Q: What does HSE give for La₂CuAuZn₄Ge₂ (Amm2)?
A: The atomic volume is 20 Å³ per atom.

Task: estimate the r²SCAN result for PbZn₄SSe₄ (I4̄m2).
Answer: ΔH_f -0.7 eV per atom

Task: estimate the r2SCAN+rVV10 result for PbZnSSe (P63mc) (at 2 GPa) (remark: without LO-TO splitting).
Answer: highest optical phonon frequency at Γ 273 1/cm

Q: What does vdW-DF3-opt1 give for Sr₂AuCu (R3m) (remark: doubtful)?
A: The average electron speed at the Fermi level is 4.356 10⁵ m/s.

Task: estimate the PET-OMAD-S (machine-learned potential) result for Zn₆SeSTe₄ (I222).
Answer: bulk modulus B_0 60 GPa

Task: estimate the HSE result for LaYPd₂ (Amm2).
Answer: electronic density of states near the Fermi level (within about 0.2 eV) 0.538 states/eV per atom and average electron speed at the Fermi level 5.343 10⁵ m/s

Task: estimate the PBEsol+U result for Ca₂ZrMnO₆ (Fm3̄m) (remark: not the ground state).
Answer: net magnetization 0.3 μB/atom

Q: What does r²SCAN give for Al2Ga2SnAs2Se (C2)?
A: The frequency of the highest optical mode at Γ in the computed cell is 352.5 1/cm and the energy of mixing ΔE_mix (reference states: Ga₄SnAs₂Se and Al₄SnAs₂Se, both in space group I4̄2m) is -1.086 meV per atom.

Q: What does PBEsol+DMFT give for HfTi₂SiC₄ (P3m1)?
A: The calculated bandgap is 0.8 eV.

Task: estimate the HSE result for Ge₂SeTe (R3m) (+3% biaxial strain parallel to (0001), zero out-of-plane strain).
Answer: calculated bandgap 0.9 eV

Q: What does LDA give for WReTe₄ (R3m)?
A: The electronic density of states near the Fermi level (within about 0.2 eV) is 0.638 states/eV per atom.

Q: What does vdW-DF3-opt1 give for TaNb₃V₄Al₄ (Pmm2) (biaxially strained by +1% in the (001) plane)?
A: The electronic density of states near the Fermi level (within about 0.4 eV) is 0.898 states/eV per atom, the E(ε) − E(0) is 2.626 meV per atom and the mean in-plane normal stress in the tension-positive convention is 2.652 GPa.

Task: estimate the SevenNet-l3i5 (machine-learned potential) result for Y₆N₃S₂O (C2/m).
Answer: ΔH_f -2.0 eV per atom

Q: What does GGA-PBEsol give for K₂CdGeS₄ (I4̄)?
A: The ΔH_f is -0.9 eV per atom.

Task: estimate the LDA result for Fe3Al (Fm-3m) (+2.4% biaxial strain in the (111) plane).
Answer: electronic density of states near the Fermi level (within about 0.2 eV) 1.044 states/eV per atom, average electron speed at the Fermi level 2.297 10⁵ m/s, spin polarization ratio near the Fermi energy -53.75 % and largest atomic spin magnetic moment 2.453 μB
In experiments on unstrained Fe3Al (D03, Fm-3m), the ordered moment is 1.46 μB (for Fe, 298 K, A site, neutron diffraction).

Task: estimate the HSE result for Ti3RePd2 (P4/mmm) (on the lattice of Ti3ReNi2).
Answer: electronic density of states near the Fermi level (within about 0.2 eV) 0.651 states/eV per atom

Task: estimate the r²SCAN result for Hf3TiS8 (C2/m).
Answer: atomic volume 21 Å³ per atom

Q: What does HISS give for Y6AlGaN2 (Fm-3m)?
A: The bulk modulus B_0 is 98 GPa.

Task: estimate the r2SCAN+D3(BJ)-ATM result for AlGa₃SiO₈ (Cm).
Answer: ⟨ε_∞⟩ 3.324 and orientationally averaged refractive index in the long-wavelength limit 1.823

Task: estimate the vdW-DF2 result for Zr₄TiNb₃Ge₄ (I4̄2m).
Answer: electronic density of states near the Fermi level (within about 0.4 eV) 0.638 states/eV per atom

Task: estimate the PET-OMat-S (machine-learned potential) result for Ba₂Sb (Fm3̄m).
Answer: atomic volume 47 Å³ per atom

Task: estimate the MS-PBEl result for chalcopyrite AgGaTe₂ (remark: doubtful: it includes the strain energy of another functional's geometry).
Answer: ΔH_f -0.3 eV per atom
As measured, it has a formation enthalpy of -0.3633 eV/atom.

Task: estimate the HSE06+D3(BJ) result for BiSbS₂F₂ (Pmn2₁).
Answer: direction-averaged hole mass m_h (harmonic mean) 0.636 m_0 and frequency of the highest optical mode at Γ in the computed cell 363.5 1/cm

Q: What does r²SCAN give for Ba₄PdP (P2/m) (remark: doubtful: the cell may not be fully relaxed)?
A: The unit cell dimension a is 7.888 Å, the cell parameter along the b axis is 4.642 Å and the unit-cell edge length c is 8.065 Å.